CdO (cadmium oxide) [Pm-3n, #223], (111) facet, 3.6 Å slab / N12 / ionization energy 5.78 eV
TlAuI6 [C2/m], (100) surface, 21.6 Å film / HSE06 hybrid DFT / ionization energy 6.27 eV